trigonal SrH2S2 (space group #164)
functional: LDA
E_f: -1.04 eV per atom

Ta3TiN2 (space group P3m1)
functional: AM05
E_f: -1.20 eV per atom

CrSnO2 (space group P63/mmc)
functional: r2SCAN
E_f: -1.77 eV per atom

TiSSe (space group P3m1)
functional: HSE06+D3(BJ)
remark: doubtful: it includes the strain energy of another functional's geometry
E_f: -1.41 eV per atom

tetragonal TaLiN2 (space group #122)
functional: LAK
E_f: -1.26 eV per atom

tetragonal W2Si (space group #140)
functional: optB86b-vdW
remark: doubtful: it includes the strain energy of another functional's geometry
E_f: -0.11 eV per atom

orthorhombic V3HfO8 (space group #71)
functional: HSE06
E_f: -2.79 eV per atom

monoclinic In3AlNP2As (space group #6)
functional: LDA
E_f: -0.21 eV per atom